Computed values

With DFT-r2SCAN, we obtain for the neutral point defect V_O (1-fold site) in orthorhombic ferrous sulfate (Pnma, no. 62) (48-atom cell, μi = μi(pure element)) a formation energy of 3.04 eV. Calculations on Cd substituting for In (site 2 of 4) in In4AlAsSb4 (P1) (1 in 12) with SOGGA (remark: doubtful) yield a substitution energy of 0.43 eV. With SevenNet-l3i5+D3(BJ) (machine-learned potential), we obtain for a 2D form of monoclinic Sn3S4Se2 (C2/m, no. 12) (thickness 1 layer) a cleavage energy of 0.33 J/m2. With DFT-PBEsol, we obtain for monoclinic Sc3TaNb2C6 (C2/m, no. 12) a Debye temperature from elastic constants of 735.3 K. Calculations on the (0001) surface of PuCl3 (P63/m) (4.2 Å film) with MVS yield a magnetic moment per atom of 1.25 Bohr magnetons per atom. With DFT-r2SCAN, we obtain for orthorhombic Ba4Ti3O10 (Fmm2, no. 42) a calculated largest Eg near the Fermi energy of 2.730 eV and a calculated electronic gap between occupied and empty levels of 2.730 eV. Calculations on the neutral point defect V_Ir in hexagonal Ba2IrO6 (P63mc, no. 186) (simulation box of 54 atoms) with BLYP yield a density of states N(E) averaged over approximately EF ± 0.4 eV of 0.566 states/eV per atom. With HSE12s, we obtain for the point defect Mn_Tl (9-fold site) in orthorhombic Tl3FeCl5 (Fmmm, no. 69) (site fraction 1/12) (remark: doubtful) a calculated largest Eg near the Fermi energy of 3.050 eV. Calculations on orthorhombic MgGeAsP (I212121, no. 24) with PET-OMAD-S (machine-learned potential) yield a Debye temperature from elastic constants of 317.1 K. With DFT-PBEsol, we obtain for the neutral point defect V_Al (site 2 of 2) in orthorhombic Nb12InAl3 (Pmmm, no. 47) (32-atom cell, μi = μi(pure element)) a formation energy of 4.02 eV. With DFT-HSE06, we obtain for the monoclinic Bi2Si2O7(110) surface (C2/m, no. 12) (film 5.6 angstroms in thickness) a calculated smallest direct gap of 3.994 eV. With vdW-DF3-opt1, we obtain for the neutral point defect V_Rh in tetragonal ScRhNi2B (P4/mmm, no. 123) (simulation box of 30 atoms) a density of states N(E) averaged over approximately EF ± 0.4 eV of 0.462 states/eV per atom. Calculations on Al substituting for Pt in RhPtSi (F-43m) (1 in 8) with r2SCAN+rVV10 yield a substitution energy of 0.65 eV. With DFT-r2SCAN, we obtain for monoclinic Cs2SrGe2Se4 (C2/m, no. 12) a volume per atom of 32.8 Å3/atom. With PET-OMat-S (machine-learned potential), we obtain for the trigonal UCu2As2(11-20) surface (P-3m1, no. 164) (film 8.0 angstroms in thickness) a specific surface energy of 0.98 J/m2. Calculations on Zn2Si33C35 (P1) (middle pair) with r2SCAN+rVV10 (remark: doubtful: it includes the strain energy of another functional's geometry) yield an energy of the pair relative to the two isolated defects of -0.171 eV. Calculations on the neutral point defect V_Sb in orthorhombic ZrRh8Sb2 (Immm, no. 71) (33-atom cell, μi = μi(pure element)) with DFT-HSE06 (remark: doubtful: it includes the strain energy of another functional's geometry) yield a formation energy of 5.16 eV. With r2SCAN+SOC, we obtain for the neutral point defect Mg_Ru in monoclinic Mg3Y4Ru2 (P2/m, no. 10) (36-atom cell, μi = μi(pure element)) (remark: doubtful: it includes the strain energy of another functional's geometry) a formation energy of 1.05 eV. Calculations on the (110) surface of Ba3Ca (P4/mmm) (16.9 Å film) with DFT-PBEsol yield a density of states N(E) averaged over approximately EF ± 0.2 eV of 1.520 states/eV per atom. With DFT (LDA), we obtain for tetragonal Sc2Zr2Ag (I4/mmm, no. 139) a calculated Eg of 0.00 eV. With HSEsol, we obtain for the (100) surface of LaRuNAs (P4/nmm) (6.1 Å film) a density of states N(E) averaged over approximately EF ± 0.2 eV of 0.311 states/eV per atom. With HISS+SOC, we obtain for the FeB-type zirconium monogermanide(110) surface (film 3.4 angstroms in thickness) a density of states N(E) averaged over approximately EF ± 0.2 eV of 0.476 states/eV per atom. With r2SCAN+SOC, we obtain for monoclinic NbPd5 (C2/m, no. 12) a density of states N(E) averaged over approximately EF ± 0.4 eV of 0.745 states/eV per atom. With DFT-r2SCAN, we obtain for the neutral point defect V_Sn in tetragonal Ca4SnP (P4/mmm, no. 123) (simulation box of 24 atoms) an average outward displacement of the defect's nearest neighbors of -0.015 Å and a greatest distance moved by any host atom of 0.027 Å.